Computed values

amorphous indium gallium zinc oxide with an atomic ratio of In:Ga:Zn = 4:1:1, O atom (bonded to 2 In and 1 Ga; 4.00 Å from the defect) at an O vacancy holding one H (charge -1; as H on metal; the missing O was bonded to 4 In; nearest metals In at 1.9 Å, In at 1.9 Å, In at 2.2 Å, In at 2.7 Å and In at 3.9 Å) | r2SCAN meta-GGA (remark: such values missed their lab check; a learned potential made the glass; it may ionize in a larger cell; metals trap two of the electrons, and in HSE06 such forms are almost never as stable as charge +1) | ¹⁷O C_Q 3.18 MHz | EFG asymmetry parameter η 0.66
amorphous In-Ga-Zn oxide (In:Ga:Zn = 1:4:1), O atom (bonded to 1 In, 2 Ga and 1 Zn; 3.52 Å from the defect) at interstitial H (charge +1; as a hydroxyl; nearest metals Ga at 2.4 Å, Ga at 2.4 Å, Ga at 2.8 Å, Zn at 3.0 Å and Ga at 3.1 Å) | LAK on r2SCAN geometries (remark: such values missed their lab check; a learned potential made the glass; the sign means little, as η is near 1) | ¹⁷O C_Q 3.83 MHz
amorphous Ga-Zn oxide (Ga:Zn = 5:1), O atom (bonded to 3 Ga at 1.87 to 2.07 Å), defect-free, quenched sample 6 | r2SCAN with semicore states (remark: such values missed their lab check; a learned potential made the glass) | ¹⁷O C_Q 3.93 MHz
amorphous Ga-Zn oxide (Ga:Zn = 1:5), O atom (bonded to 1 Ga and 3 Zn; 2.70 Å from the defect) at an O vacancy holding one H (charge +1; as H on metal; the missing O was bonded to 1 Ga and 2 Zn; nearest metals Ga at 1.7 Å, Zn at 1.9 Å, Zn at 2.1 Å, Ga at 3.2 Å and Zn at 3.2 Å) | HSE06 on r2SCAN geometries (remark: such values missed their lab check; a learned potential made the glass) | ¹⁷O C_Q 3.81 MHz
glassy In<sub>2</sub>O<sub>3</sub>, O atom (bonded to 4 In; 3.61 Å from the defect) at an O vacancy (charge +2; the missing O was bonded to 4 In; nearest metals In at 2.3 Å, In at 2.5 Å, In at 2.5 Å, In at 2.7 Å and In at 3.7 Å) | HSE06 on r2SCAN geometries (remark: such values missed their lab check; a learned potential made the glass) | ¹⁷O C_Q 3.04 MHz
amorphous In-Ga-Zn oxide (In:Ga:Zn = 1:2:1), O atom (bonded to 1 In and 2 Ga; to 3 Ga without the defect; 1.77 Å from the defect) at an O vacancy (charge +2; the missing O was bonded to 1 In, 2 Ga and 1 Zn; nearest metals In at 2.2 Å, Ga at 2.3 Å, Ga at 2.3 Å, Zn at 2.4 Å and Ga at 3.2 Å) | LAK on r2SCAN geometries (remark: such values missed their lab check; a learned potential made the glass; includes a lasting rearrangement of the glass) | ¹⁷O C_Q 5.57 MHz
amorphous In-Zn oxide (In:Zn = 1:3), O atom (bonded to 1 In and 3 Zn; to 1 In and 4 Zn without the defect; 3.19 Å from the defect) at an O vacancy holding two H (charge 0; as two H on metals; the missing O was bonded to 1 In and 3 Zn; nearest metals In at 2.0 Å, Zn at 2.1 Å, Zn at 2.1 Å, Zn at 2.3 Å and In at 3.3 Å) | r2SCAN meta-GGA (remark: such values missed their lab check; a learned potential made the glass) | ¹⁷O C_Q 2.83 MHz | EFG asymmetry parameter η 0.14
a-InZnO (In:Zn = 1:5), O atom (bonded to 3 In and 1 Zn at 2.18 to 2.24 Å), non-defective cell, melt-quench realization 3 | r2SCAN with semicore states (remark: such values missed their lab check; a learned potential made the glass) | ¹⁷O C_Q -1.18 MHz
amorphous In-Ga-Zn oxide (In:Ga:Zn = 3:1:1), O atom (bonded to 2 In and 2 Ga at 1.95 to 2.47 Å), defect-free, quenched sample 6 | LAK on r2SCAN geometries (remark: such values missed their lab check; a learned potential made the glass) | ¹⁷O C_Q 1.24 MHz
a-InZnO (In:Zn = 2:1), O atom (bonded to 3 In and 1 Zn; 3.26 Å from the defect) at interstitial H (charge +1; as a hydroxyl; nearest metals Zn at 2.4 Å, In at 2.8 Å, In at 2.8 Å, In at 2.9 Å and In at 3.2 Å) | r2SCAN meta-GGA (remark: such values missed their lab check; a learned potential made the glass) | ¹⁷O C_Q -3.23 MHz | EFG asymmetry parameter η 0.78
a-InZnO (In:Zn = 1:1), O atom (bonded to 1 In and 3 Zn; 3.73 Å from the defect) at interstitial H (charge -1; as a hydroxyl; nearest metals In at 2.6 Å, Zn at 2.6 Å, In at 2.6 Å, In at 2.9 Å and Zn at 2.9 Å) | LAK on r2SCAN geometries (remark: such values missed their lab check; a learned potential made the glass; metals trap two of the electrons, and in HSE06 such forms are almost never as stable as charge +1; includes a lasting rearrangement of the glass) | ¹⁷O C_Q 3.35 MHz
a-InZnO (In:Zn = 5:1), O atom (bonded to 3 In and 1 Zn; 2.70 Å from the defect) at an O vacancy holding two H (charge +2; as one H on metal and a hydroxyl; the missing O was bonded to 3 In; nearest metals In at 2.0 Å, In at 2.3 Å, In at 2.7 Å, Zn at 2.8 Å and In at 3.5 Å) | HSE06 on r2SCAN geometries (remark: such values missed their lab check; a learned potential made the glass) | ¹⁷O C_Q -1.09 MHz
amorphous In-Ga-Zn oxide (In:Ga:Zn = 5:1:6), O atom (bonded to 3 In and 1 Zn; 3.95 Å from the defect) at an O vacancy holding two H (charge +2; as one H on metal and a hydroxyl; the missing O was bonded to 4 Zn; nearest metals Zn at 1.9 Å, Zn at 1.9 Å, Zn at 2.0 Å, Zn at 2.0 Å and Ga at 3.6 Å) | HSE06 on r2SCAN geometries (remark: such values missed their lab check; a learned potential made the glass) | ¹⁷O C_Q 2.02 MHz
amorphous indium gallium zinc oxide with an atomic ratio of In:Ga:Zn = 10:1:1, O atom (bonded to 2 In, 1 Ga and 1 Zn; 3.03 Å from the defect) at an O vacancy holding one H (charge -1; as H on metal; the missing O was bonded to 3 In and 1 Ga; nearest metals In at 1.8 Å, Ga at 1.9 Å, In at 2.4 Å, In at 2.8 Å and In at 3.4 Å) | HSE06 on r2SCAN geometries (remark: such values missed their lab check; a learned potential made the glass; it may ionize in a larger cell; metals trap two of the electrons, and in HSE06 such forms are almost never as stable as charge +1) | ¹⁷O C_Q 3.34 MHz
amorphous In-Ga-Zn oxide (In:Ga:Zn = 3:1:2), O atom (bonded to 1 In, 1 Ga and 1 Zn; 3.33 Å from the defect) at interstitial H (charge -1; as H on metal; nearest metals Ga at 1.7 Å, In at 1.9 Å, In at 2.3 Å, Zn at 3.2 Å and Ga at 3.5 Å) | r2SCAN meta-GGA (remark: such values missed their lab check; a learned potential made the glass; usually not the lowest form at this charge) | ¹⁷O C_Q 3.61 MHz | EFG asymmetry parameter η 0.70
a-GaZnO (Ga:Zn = 2:1), O atom (bonded to 1 Ga and 3 Zn; 2.94 Å from the defect) at interstitial H (charge -1; as H on metal; nearest metals Ga at 1.6 Å, Ga at 2.7 Å, Zn at 3.0 Å, Zn at 3.0 Å and Ga at 3.1 Å) | HSE06 on r2SCAN geometries (remark: such values missed their lab check; a learned potential made the glass; usually not the lowest form at this charge) | ¹⁷O C_Q 2.75 MHz